Computed values

Pb$_5$CdSe$_3$S$_3$ (space group P4/mmm) | rev-vdW-DF2 (remark: doubtful: the gap is so narrow that the bands may be inverted) | conduction-band effective mass: 0.21 m0
Li$_3$ReO$_4$ (space group Imm2) | PBEsol | conduction-band effective mass: 1.88 m0
Si$_2$CN$_4$ (space group Aea2), ε$_{biax}$ = -3% in the (010) plane | r2SCAN | conduction-band effective mass: 0.86 m0
GaBP$_2$ (space group P$\bar{4}$m2) | optB88-vdW | conduction-band effective mass: 0.26 m0
C$_{11}$H$_{24}$Cl$_6$Ga$_2$Te$_2$ (space group P$\bar{1}$) | rVV10 | conduction-band effective mass: 1.78 m0
BaSrY$_2$O$_5$ (space group P$\bar{1}$), 100% unlike-species pairs, P$\bar{1}$ ordering | LDA | conduction-band effective mass: 0.69 m0
CrSCl (space group Pmmn), under biaxial strain of +1% in the (001) plane, other dimensions fixed | rev-vdW-DF2 (remark: doubtful: the gap is so narrow that the bands may be inverted) | conduction-band effective mass: 0.38 m0
Ga2Al2PAs3 (space group P3m1), +2% uniaxial strain along [0001], other dimensions held | r2SCAN (remark: doubtful) | conduction-band effective mass: 0.33 m0